First-principles data

La3AlO (P4/mmm)
functional: HSE06
lowest optical phonon at the zone centre (negative if imaginary): 65.35 cm⁻¹

orthorhombic BeSiN2 (Pna21)
functional: r2SCAN
lowest optical phonon at the zone centre (negative if imaginary): 303.9 cm⁻¹

Ba2SrB2O6 (R-3m)
functional: LDA
lowest optical phonon at the zone centre (negative if imaginary): 96.60 cm⁻¹

Ag2CuNbTe4 (P-42m)
functional: PBEsol
lowest optical phonon at the zone centre (negative if imaginary): 42.48 cm⁻¹
mean electronic relative permittivity: 8.896
mean lattice thermal conductivity at 300 K: 3.634 W/(m K)
lattice thermal conductivity across the c axis at 300 K: 3.295 W/(m K)
lattice thermal conductivity along the c axis at 300 K: 4.310 W/(m K)
mean lattice thermal conductivity at 300 K with a single isotope of each element: 3.668 W/(m K)